First-principles data

With HSE06, we obtain for Ti substituting for Sn in BaLa2SnO6 (space group P21/c) (1 in 4) a ΔE_sub of -4.53 eV.
Calculations on Co2NiCu2(110) surface (space group I4mm, no. 107) (film 6.9 angstroms in thickness) with HSE06 (remark: doubtful: the cells may be in different spin or electronic states, so their differences needn't come from the stated change) yield a total magnetic moment per atom of 0.91 μB per atom.